{"compound": "AsTe5Y6", "space_group": "C2/m", "method": "r²SCAN+rVV10", "CIELAB lightness L*": 50, "colour parameter a*": 12, "yellowness (b*)": 0.00, "CIELAB chroma C*": 12}